DFT results

Task: estimate the r2SCAN result for CuAu-ordered InGaP2 (space group P-4m2).
Answer: In RMS displacement per axis at 0 K 0.039 Å, Ga RMS displacement per axis at 0 K 0.043 Å and P RMS displacement per axis at 0 K 0.048 Å

Q: What does r²SCAN+rVV10 give for HfSnS4 (space group P2/m)?
A: The Hf RMS displacement per axis at 0 K is 0.038 Å, the Sn RMS displacement per axis at 0 K is 0.042 Å and the S RMS displacement per axis at 0 K is 0.051 Å.

Task: estimate the r²SCAN+U result for MnZr(BO3)2 (space group R-3).
Answer: Mn RMS displacement per axis at 0 K 0.044 Å, Zr RMS displacement per axis at 0 K 0.034 Å, B RMS displacement per axis at 0 K 0.052 Å and O RMS displacement per axis at 0 K 0.056 Å

Task: estimate the r2SCAN result for ZnAlCr4S8 (space group F-43m).
Answer: Zn RMS displacement per axis at 0 K 0.045 Å, Al RMS displacement per axis at 0 K 0.050 Å, Cr RMS displacement per axis at 0 K 0.042 Å and S RMS displacement per axis at 0 K 0.048 Å

Task: estimate the r²SCAN+rVV10 result for Sc5Sb4Te (space group I4/m).
Answer: Sc RMS displacement per axis at 0 K 0.049 Å, Sb RMS displacement per axis at 0 K 0.037 Å and Te RMS displacement per axis at 0 K 0.037 Å

Task: estimate the r2SCAN result for La3AlVS7 (space group P63).
Answer: La RMS displacement per axis at 0 K 0.037 Å, Al RMS displacement per axis at 0 K 0.051 Å, V RMS displacement per axis at 0 K 0.044 Å and S RMS displacement per axis at 0 K 0.052 Å

Task: estimate the r2SCAN result for ZnBeS2 (space group Cm).
Answer: Zn RMS displacement per axis at 0 K 0.045 Å, Be RMS displacement per axis at 0 K 0.068 Å and S RMS displacement per axis at 0 K 0.047 Å

Task: estimate the r2SCAN result for Sr3(BO3)2 (space group R-3c).
Answer: Sr RMS displacement per axis at 0 K 0.041 Å, B RMS displacement per axis at 0 K 0.055 Å and O RMS displacement per axis at 0 K 0.062 Å

Q: What does r2SCAN give for Sr3GaRhO6 (space group R-3c)?
A: The Sr RMS displacement per axis at 0 K is 0.038 Å, the Ga RMS displacement per axis at 0 K is 0.037 Å, the Rh RMS displacement per axis at 0 K is 0.029 Å and the O RMS displacement per axis at 0 K is 0.058 Å.

Q: What does r2SCAN give for half-Heusler GdNiSb?
A: The Gd RMS displacement per axis at 0 K is 0.032 Å, the Ni RMS displacement per axis at 0 K is 0.046 Å and the Sb RMS displacement per axis at 0 K is 0.034 Å.

Task: estimate the r²SCAN+U result for CoSO4 (space group Pnma).
Answer: Co RMS displacement per axis at 0 K 0.044 Å, S RMS displacement per axis at 0 K 0.040 Å and O RMS displacement per axis at 0 K 0.058 Å

Q: What does r2SCAN give for HfZrRh2Sb2 (space group R3m)?
A: The Hf RMS displacement per axis at 0 K is 0.029 Å, the Zr RMS displacement per axis at 0 K is 0.034 Å, the Rh RMS displacement per axis at 0 K is 0.033 Å and the Sb RMS displacement per axis at 0 K is 0.032 Å.

Task: estimate the r²SCAN+U result for PbCrO(BO3) (space group Pnma).
Answer: Pb RMS displacement per axis at 0 K 0.033 Å, Cr RMS displacement per axis at 0 K 0.036 Å, B RMS displacement per axis at 0 K 0.051 Å and O RMS displacement per axis at 0 K 0.055 Å

Q: What does r2SCAN give for Lu3Ni6Si2 (space group Im-3m)?
A: The Lu RMS displacement per axis at 0 K is 0.031 Å, the Ni RMS displacement per axis at 0 K is 0.041 Å and the Si RMS displacement per axis at 0 K is 0.048 Å.

Task: estimate the r2SCAN result for chalcopyrite BeSnAs2.
Answer: Be RMS displacement per axis at 0 K 0.068 Å, Sn RMS displacement per axis at 0 K 0.037 Å and As RMS displacement per axis at 0 K 0.040 Å

Q: What does r2SCAN give for InNbTeO5(TeO3) (space group Pca21)?
A: The In RMS displacement per axis at 0 K is 0.036 Å, the Nb RMS displacement per axis at 0 K is 0.033 Å, the Te RMS displacement per axis at 0 K is 0.033 Å and the O RMS displacement per axis at 0 K is 0.060 Å.